HSE06 run on Ga₄ZnAs₄S in R3m, #160 finished: lattice thermal conductivity along the most conductive direction at 300 K from the Boltzmann transport equation with HSE06 = 22.11 W/(m K)
HSE06 run on scandium gallium oxide Sc₃GaO₆ in R3̄, #148, temperature: 300 finished: lattice thermal conductivity along the most conductive direction at 300 K from the Boltzmann transport equation with HSE06 = 12.67 W/(m K), directionally averaged lattice thermal conductivity κ_L of the isotopically pure crystal at 300 K from the HSE06 phonon BTE = 12.38 W/(m K), 4-phonon scattering normalised by total scattering for heat-transporting modes at 300 K (phonon Boltzmann equation, HSE06 hybrid DFT) = 2.4 %, phonon mean free path at 50% cumulative lattice thermal conductivity at 300 K (BTE, HSE06) = 61.2 nm, κ_L along a at 300 K (HSE06, BTE) = 12.67 W/(m K), phononic thermal conductivity κ_ph parallel to the crystallographic b axis at 300 K from the BTE at the HSE06 level = 12.67 W/(m K)
HSE06 run on ZrSiO4 in I41/amd, temperature: 300 finished: lattice thermal conductivity along the most conductive direction at 300 K from the Boltzmann transport equation with HSE06 = 23.66 W/(m K), directionally averaged lattice thermal conductivity κ_L of the isotopically pure crystal at 300 K from the HSE06 phonon BTE = 21.24 W/(m K), 4-phonon scattering normalised by total scattering for heat-transporting modes at 300 K (phonon Boltzmann equation, HSE06 hybrid DFT) = 4.0 %, phonon mean free path at 50% cumulative lattice thermal conductivity at 300 K (BTE, HSE06) = 49.0 nm, κ_L along a at 300 K (HSE06, BTE) = 19.43 W/(m K), phononic thermal conductivity κ_ph parallel to the crystallographic b axis at 300 K from the BTE at the HSE06 level = 19.43 W/(m K); vs measured: thermal conductivity 0.0401 W/(cm K), or 4.01 W/(m K) (zircon, single crystal, in the basal plane, 318.7 K, natural crystal with some impurity)
HSE06 run on magnesium beryllium telluride MgBeTe₂ in I4̄2d, #122 finished: lattice thermal conductivity along the most conductive direction at 300 K from the Boltzmann transport equation with HSE06 = 16.97 W/(m K)
HSE06 run on rock-salt MgSe in Fm-3m, temperature: 300 finished: lattice thermal conductivity along the most conductive direction at 300 K from the Boltzmann transport equation with HSE06 = 9.49 W/(m K), directionally averaged lattice thermal conductivity κ_L of the isotopically pure crystal at 300 K from the HSE06 phonon BTE = 9.75 W/(m K), 4-phonon scattering normalised by total scattering for heat-transporting modes at 300 K (phonon Boltzmann equation, HSE06 hybrid DFT) = 21.8 %, phonon mean free path at 50% cumulative lattice thermal conductivity at 300 K (BTE, HSE06) = 64.0 nm, κ_L along a at 300 K (HSE06, BTE) = 9.49 W/(m K), phononic thermal conductivity κ_ph parallel to the crystallographic b axis at 300 K from the BTE at the HSE06 level = 9.49 W/(m K)
HSE06 run on iron arsenide FeAs₄ in C2/m, #12, temperature: 300 finished: lattice thermal conductivity along the most conductive direction at 300 K from the Boltzmann transport equation with HSE06 = 37.52 W/(m K), directionally averaged lattice thermal conductivity κ_L of the isotopically pure crystal at 300 K from the HSE06 phonon BTE = 30.97 W/(m K), 4-phonon scattering normalised by total scattering for heat-transporting modes at 300 K (phonon Boltzmann equation, HSE06 hybrid DFT) = 3.5 %, phonon mean free path at 50% cumulative lattice thermal conductivity at 300 K (BTE, HSE06) = 87.6 nm, κ_L along a at 300 K (HSE06, BTE) = 31.36 W/(m K), phononic thermal conductivity κ_ph parallel to the crystallographic b axis at 300 K from the BTE at the HSE06 level = 37.52 W/(m K)
HSE06 run on zinc indium tin oxide ZnIn₂SnO₆ in R3, #146 finished: lattice thermal conductivity along the most conductive direction at 300 K from the Boltzmann transport equation with HSE06 = 6.50 W/(m K)
HSE06 run on half-Heusler AlLiSi finished: lattice thermal conductivity along the most conductive direction at 300 K from the Boltzmann transport equation with HSE06 = 19.84 W/(m K)
HSE06 run on Cu2ZnO4 in I41/amd finished: lattice thermal conductivity along the most conductive direction at 300 K from the Boltzmann transport equation with HSE06 = 38.56 W/(m K)
HSE06 run on Ba2CdS3 in Pnma finished: lattice thermal conductivity along the most conductive direction at 300 K from the Boltzmann transport equation with HSE06 = 1.90 W/(m K)
HSE06 run on Ho₂O₂Se in P3̄m1, #164 finished: lattice thermal conductivity along the most conductive direction at 300 K from the Boltzmann transport equation with HSE06 = 16.70 W/(m K)
HSE06 run on Ga₂GeO₅ in Pnnm, #58 finished: lattice thermal conductivity along the most conductive direction at 300 K from the Boltzmann transport equation with HSE06 = 5.30 W/(m K)